{"formula": "amorphous multicomponent oxide with In, Ga and Zn cations in a mole ratio of 2:3:1", "case": "In atom (bonded to 6 O; 3.80 Å from the defect) at an O vacancy holding one H (charge -1; as H on metal; the missing O was bonded to 1 In and 2 Ga; nearest metals In at 1.8 Å, Ga at 1.8 Å, Ga at 2.4 Å, Zn at 2.8 Å and In at 2.9 Å)", "xc": "r2SCAN", "remark": "not checked against measurements; a learned potential made the glass; metals trap two of the electrons, and in HSE06 such forms are almost never as stable as charge +1; without the cell's charged background, about 0.2 eV higher per unit of positive charge; with the core hole its sign may differ", "initial-state In 1s binding energy relative to the average for indium in the defect-free film [eV]": -0.41, "change in the atom's initial-state In 1s binding energy on introducing the defect [eV]": -0.17}
{"formula": "amorphous In-Ga oxide (In:Ga = 2:1)", "case": "In atom (neighbours O at 2.12, 2.18, 2.19, 2.24 and 2.37 Å; H at 1.79 Å; nearest metal In at 3.20 Å; 1.79 Å from the defect) at an O vacancy holding one H (charge -1; as H on metal; the missing O was bonded to 2 In and 1 Ga; nearest metals Ga at 1.6 Å, In at 1.9 Å, In at 2.4 Å, In at 3.1 Å and Ga at 3.1 Å)", "xc": "r2SCAN", "remark": "not checked against measurements; a learned potential made the glass; metals trap two of the electrons, and in HSE06 such forms are almost never as stable as charge +1; without the cell's charged background, about 0.2 eV higher per unit of positive charge; with the core hole its sign may differ", "initial-state In 1s binding energy relative to the average for indium in the defect-free film [eV]": 0.14, "change in the atom's initial-state In 1s binding energy on introducing the defect [eV]": 0.22}
{"formula": "amorphous multicomponent oxide with In, Ga and Zn cations in a mole ratio of 5:1:3", "case": "In atom (bonded to 5 O; to 6 O without the defect; 3.12 Å from the defect) at interstitial H (charge -1; as a hydroxyl; nearest metals In at 2.5 Å, In at 2.6 Å, In at 2.6 Å, Ga at 2.7 Å and Zn at 3.0 Å)", "xc": "r2SCAN", "remark": "not checked against measurements; a learned potential made the glass; it may ionize in a larger cell; metals trap two of the electrons, and in HSE06 such forms are almost never as stable as charge +1; without the cell's charged background, about 0.2 eV higher per unit of positive charge; with the core hole its sign may differ", "initial-state In 1s binding energy relative to the average for indium in the defect-free film [eV]": -0.10, "change in the atom's initial-state In 1s binding energy on introducing the defect [eV]": 0.35}
{"formula": "amorphous oxide of In and Zn in the atomic ratio 2:1", "case": "In atom (bonded to 5 O and 1 H; to 5 O without the defect; 1.87 Å from the defect) at interstitial H (charge -1; as H on metal; nearest metals In at 1.8 Å, In at 1.9 Å, Zn at 2.6 Å, In at 3.2 Å and Zn at 3.5 Å)", "xc": "r2SCAN", "remark": "not checked against measurements; a learned potential made the glass; usually not the lowest form at this charge; without the cell's charged background, about 0.2 eV higher per unit of positive charge; with the core hole its sign may differ", "initial-state In 1s binding energy relative to the average for indium in the defect-free film [eV]": -0.03, "change in the atom's initial-state In 1s binding energy on introducing the defect [eV]": 0.26}
{"formula": "amorphous oxide of In and Ga in the atomic ratio 1:1", "case": "In atom (bonded to 5 O; to 4 O without the defect; 2.72 Å from the defect) at interstitial H (charge -1; as a hydroxyl; nearest metals Ga at 2.6 Å, In at 2.7 Å, In at 2.9 Å, In at 2.9 Å and Ga at 2.9 Å)", "xc": "r2SCAN", "remark": "not checked against measurements; a learned potential made the glass; metals trap two of the electrons, and in HSE06 such forms are almost never as stable as charge +1; without the cell's charged background, about 0.2 eV higher per unit of positive charge; with the core hole its sign may differ", "initial-state In 1s binding energy relative to the average for indium in the defect-free film [eV]": 0.09, "change in the atom's initial-state In 1s binding energy on introducing the defect [eV]": 0.03}
{"formula": "amorphous In2O3", "case": "In atom (bonded to 5 O; 2.94 Å from the defect) at interstitial H (charge -1; as a hydroxyl; nearest metals In at 2.6 Å, In at 2.7 Å, In at 2.9 Å, In at 3.2 Å and In at 3.2 Å)", "xc": "r2SCAN", "remark": "not checked against measurements; a learned potential made the glass; metals trap two of the electrons, and in HSE06 such forms are almost never as stable as charge +1; includes a lasting rearrangement of the glass; without the cell's charged background, about 0.2 eV higher per unit of positive charge; with the core hole its sign may differ", "initial-state In 1s binding energy relative to the average for indium in the defect-free film [eV]": -0.13, "change in the atom's initial-state In 1s binding energy on introducing the defect [eV]": 0.29}
{"formula": "amorphous In-Ga-Zn oxide (In:Ga:Zn = 10:1:1)", "case": "In atom (bonded to 5 O and 1 H; to 6 O without the defect; 2.20 Å from the defect) at an O vacancy holding one H (charge +1; as H on metal; the missing O was bonded to 1 In, 1 Ga and 1 Zn; nearest metals Ga at 1.8 Å, Zn at 2.0 Å, In at 2.2 Å, In at 3.3 Å and In at 3.7 Å)", "xc": "r2SCAN", "remark": "not checked against measurements; a learned potential made the glass; the structure isn't a minimum in HSE06; without the cell's charged background, about 0.2 eV higher per unit of positive charge; with the core hole its sign may differ", "initial-state In 1s binding energy relative to the average for indium in the defect-free film [eV]": -0.47, "change in the atom's initial-state In 1s binding energy on introducing the defect [eV]": 0.47}
{"formula": "amorphous oxide of In and Ga in the atomic ratio 1:2", "case": "In atom (bonded to 5 O; 3.99 Å from the defect) at an O vacancy (charge +2; the missing O was bonded to 2 Ga; nearest metals Ga at 1.9 Å, Ga at 2.7 Å, Ga at 2.8 Å, In at 2.8 Å and Ga at 3.1 Å)", "xc": "r2SCAN", "remark": "not checked against measurements; a learned potential made the glass; without the cell's charged background, about 0.2 eV higher per unit of positive charge; with the core hole its sign may differ", "initial-state In 1s binding energy relative to the average for indium in the defect-free film [eV]": 0.39, "change in the atom's initial-state In 1s binding energy on introducing the defect [eV]": -0.04}
{"formula": "amorphous multicomponent oxide with In, Ga and Zn cations in a mole ratio of 3:1:1", "case": "In atom (bonded to 6 O; 2.81 Å from the defect) at interstitial H (charge -1; as a hydroxyl; nearest metals In at 2.3 Å, Zn at 2.3 Å, Zn at 2.6 Å, In at 2.7 Å and In at 2.8 Å)", "xc": "r2SCAN", "remark": "not checked against measurements; a learned potential made the glass; it may ionize in a larger cell; metals trap two of the electrons, and in HSE06 such forms are almost never as stable as charge +1; without the cell's charged background, about 0.2 eV higher per unit of positive charge; with the core hole its sign may differ", "initial-state In 1s binding energy relative to the average for indium in the defect-free film [eV]": -0.45, "change in the atom's initial-state In 1s binding energy on introducing the defect [eV]": -0.21}
{"formula": "amorphous In-Ga oxide (In:Ga = 3:1)", "case": "In atom (with a share of the trapped electrons; neighbours O at 2.08, 2.08 and 2.31 Å; nearest metal In at 2.66 Å; 3.72 Å from the defect) at interstitial H (charge -1; as a hydroxyl; nearest metals In at 2.5 Å, In at 2.5 Å, In at 2.8 Å, In at 3.0 Å and In at 3.3 Å)", "xc": "r2SCAN", "remark": "not checked against measurements; a learned potential made the glass; it may ionize in a larger cell; metals trap two of the electrons, and in HSE06 such forms are almost never as stable as charge +1; includes a lasting rearrangement of the glass; without the cell's charged background, about 0.2 eV higher per unit of positive charge; with the core hole its sign may differ", "initial-state In 1s binding energy relative to the average for indium in the defect-free film [eV]": 0.30, "change in the atom's initial-state In 1s binding energy on introducing the defect [eV]": 0.08}
{"formula": "amorphous multicomponent oxide with In, Ga and Zn cations in a mole ratio of 2:1:3", "case": "In atom (bonded to 6 O; 3.17 Å from the defect) at interstitial H (charge +1; as a hydroxyl; nearest metals Ga at 2.4 Å, In at 2.5 Å, Zn at 2.6 Å, Zn at 2.7 Å and In at 3.2 Å)", "xc": "r2SCAN", "remark": "not checked against measurements; a learned potential made the glass; includes a lasting rearrangement of the glass; without the cell's charged background, about 0.2 eV higher per unit of positive charge; with the core hole its sign may differ", "initial-state In 1s binding energy relative to the average for indium in the defect-free film [eV]": 0.03, "change in the atom's initial-state In 1s binding energy on introducing the defect [eV]": -0.07}